At the r²SCAN level, the (11-20) surface of intermetallic IrCo2Pt (space group R-3m, rhombohedral) (6.6 Å thick layer) shows an average nearest-neighbor distance of 2.509 Å, a slab thickness d between the centres of the outermost atoms of 5.315 Å and a minimum atomic pair distance r_min of 2.441 Å.
According to HSE06, the (100) surface of mercury zinc sulfide HgZn2S3 (space group Imm2, orthorhombic) (5.8 Å thick layer) has an average nearest-neighbor distance of 2.325 Å, a slab thickness d between the centres of the outermost atoms of 4.367 Å and a minimum atomic pair distance r_min of 2.265 Å.
At the r²SCAN level, the (10-10) surface of intermetallic Pt8Ag (space group P-31m, trigonal) (8.3 Å thick layer) shows an average nearest-neighbor distance of 2.683 Å, a slab thickness d between the centres of the outermost atoms of 6.851 Å and a minimum atomic pair distance r_min of 2.655 Å.
At the r²SCAN level, the (100) surface of LaRhNP (space group P4/nmm, tetragonal) (7.8 Å thick layer) shows an average nearest-neighbor distance of 2.034 Å, a slab thickness d between the centres of the outermost atoms of 6.055 Å and a minimum atomic pair distance r_min of 1.688 Å.
According to HSE06, the (010) surface of Cd5SSe2Te2 (space group Cm) (8.8 Å film) has an average nearest-neighbor distance of 2.606 Å, a slab thickness d between the centres of the outermost atoms of 7.354 Å and a minimum atomic pair distance r_min of 2.481 Å.
At the r²SCAN level, the (110) surface of intermetallic NbPd2 (space group I4/mmm, tetragonal) (9.4 Å thick layer) shows an average nearest-neighbor distance of 2.678 Å, a slab thickness d between the centres of the outermost atoms of 7.032 Å and a minimum atomic pair distance r_min of 2.653 Å.
According to r²SCAN, the (10-10) surface of intermetallic BaPd2Au (space group R-3m, rhombohedral) (8.0 Å thick layer) has an average nearest-neighbor distance of 2.749 Å, a slab thickness d between the centres of the outermost atoms of 6.892 Å and a minimum atomic pair distance r_min of 2.672 Å.
According to r²SCAN, the (11-20) surface of hafnium zirconium niobium nitride HfZr2NbN4 (space group R-3m, rhombohedral) (6.4 Å thick layer) has an average nearest-neighbor distance of 2.148 Å, a slab thickness d between the centres of the outermost atoms of 4.844 Å and a minimum atomic pair distance r_min of 2.102 Å.
According to HSE06, the (010) surface of Cu2CdGeSTe3 (space group Cm) (4.2 Å film) has an average nearest-neighbor distance of 2.404 Å, a slab thickness d between the centres of the outermost atoms of 4.221 Å and a minimum atomic pair distance r_min of 2.230 Å.
At the HSE06 level, the (100) surface of ordered Cs0.5Li0.5Cl (space group P4/nmm, tetragonal) (12.1 Å thick layer) shows an average nearest-neighbor distance of 2.638 Å, a slab thickness d between the centres of the outermost atoms of 9.924 Å and a minimum atomic pair distance r_min of 2.274 Å.
According to GGA-PBEsol, the (001) surface of PdPS (palladium phosphide sulfide) (space group P2_13, cubic) (14.5 Å thick layer) has an average nearest-neighbor distance of 2.203 Å, a slab thickness d between the centres of the outermost atoms of 12.86 Å and a minimum atomic pair distance r_min of 2.106 Å.
At the GGA-PBEsol level, the (100) surface of cerium titanium germanide CeTiGe (space group I4/mmm, tetragonal) (4.0 Å thick layer) shows an average nearest-neighbor distance of 2.699 Å, a slab thickness d between the centres of the outermost atoms of 2.294 Å and a minimum atomic pair distance r_min of 2.562 Å.
At the GGA-PBEsol level, the (110) surface of HfNbMn2 (space group Fm-3m) (8.7 Å film) shows an average nearest-neighbor distance of 2.566 Å, a slab thickness d between the centres of the outermost atoms of 6.845 Å and a minimum atomic pair distance r_min of 2.527 Å.
At the r²SCAN level, the (11-20) surface of SrLaIn (space group P63/mmc) (11.2 Å film) shows an average nearest-neighbor distance of 3.381 Å, a slab thickness d between the centres of the outermost atoms of 8.686 Å and a minimum atomic pair distance r_min of 3.188 Å.
At the HSE06 level, the (100) surface of CdZn2STe2 (space group Imm2, orthorhombic) (12.6 Å thick layer) shows an average nearest-neighbor distance of 2.515 Å, a slab thickness d between the centres of the outermost atoms of 11.37 Å and a minimum atomic pair distance r_min of 2.293 Å.
At the r²SCAN level, the (100) surface of intermetallic Ta2PtPd4 (space group C2/m, monoclinic) (13.3 Å thick layer) shows an average nearest-neighbor distance of 2.678 Å, a slab thickness d between the centres of the outermost atoms of 12.50 Å and a minimum atomic pair distance r_min of 2.598 Å.